Calculated properties

Q: What does HSE06 + spin-orbit coupling give for Hg₀.₄₃₇₅Cd₀.₅₆₂₅S₀.₈₁₂₅Te₀.₁₈₇₅/Hg₀.₃₇₅Mg₀.₆₂₅S₀.₄₃₇₅Se₀.₅₆₂₅ grown on InP(001)?
A: The electron barrier from the first layer into the second is 0.602 eV, the hole barrier from the first layer into the second is 0.513 eV, the theoretical first layer's gap is 0.869 eV and the theoretical second layer's gap is 1.98 eV.

Task: estimate the r2SCAN with HSE06 band edges result for a film of Ir₃Hf on amorphous Al₂O₃ (remark: a learned potential made the glass; doubtful).
Answer: hole barrier 3.76 eV

Q: What does r2SCAN+rVV10 give for the Cu₂SnTe₃(010)/Ba₂CaWO₆(001) interface, lattice match 2 (remark: this method failed a lab check: work of separation)?
A: The work of separation is 0.701 J/m².

Task: estimate the r2SCAN+rVV10 result for the trigonal Si₃N₄(101̄0)/AlInP₂(112) [zincblende (110)] interface.
Answer: work of separation 2.14 J/m², shortest distance across 1.86 Å and interface dipole 1.64 eV